compound, space group, system, method, lattice parameter along the a axis [Å], unit cell dimension c [Å], average distance from the dopant site to its 6 nearest neighbors [Å], volumetric strain based on volume per atom [%]
TaWMoP3, P-6m2, "Nb substitutional on Ta (Nb_Ta) (site 1 of 2), 1 in every 6 substituted", r²SCAN, 3.257, 19.43, 2.525, 0.061